At the r2SCAN level, a Ga atom (bonded to 4 O at 1.80 to 1.85 Å) (the higher in coupling of 2 such) in amorphous InGaZnO4 (defect-free, quenched sample 5) (remark: such values missed their lab check; a learned potential made the glass) shows a quadrupole coupling C_Q of ⁷¹Ga of 14.7 MHz and a field-gradient asymmetry η of 0.71.
According to HSE06 on r2SCAN geometries, a Ga atom (bonded to 4 O and 1 H; to 4 O without the defect; 1.85 Å from the defect) at interstitial H (charge -1; as H on metal; nearest metals Ga at 1.6 Å, Ga at 1.9 Å, Ga at 2.8 Å, Ga at 2.9 Å and Ga at 2.9 Å) in amorphous Ga2O3 (remark: such values missed their lab check; a learned potential made the glass; usually not the lowest form at this charge; the sign means little, as η is near 1) has a quadrupole coupling C_Q of ⁷¹Ga of 10.5 MHz.